First-principles data

PBEsol run on monoclinic ReV in P2_1/m, no. 11 finished: density of electronic states g(E) within roughly 0.2 eV on either side of the Fermi level = 0.589 states/eV per atom, ⟨vF⟩ = 5.333 10⁵ m/s
OFR2 run on trigonal AlYSi2 in P-3m1, no. 164 finished: density of electronic states g(E) within roughly 0.2 eV on either side of the Fermi level = 0.277 states/eV per atom